{"compound": "tetragonal garnet calcium metagermanate", "method": "HSE06 hybrid DFT", "optical permittivity ε_opt": 3.27, "refractive index (RI)": 1.81, "linear birefringence": 0.001, "below-bandgap Fresnel reflectance": 0.083, "electronic dipole polarizability [Å³ per formula unit]": 6.23}
{"compound": "Bi2O2S", "space_group": "I4/mmm", "method": "HSE06 hybrid DFT", "optical permittivity ε_opt": 9.23, "refractive index (RI)": 3.04, "linear birefringence": 0.280, "below-bandgap Fresnel reflectance": 0.255, "electronic dipole polarizability [Å³ per formula unit]": 15.5}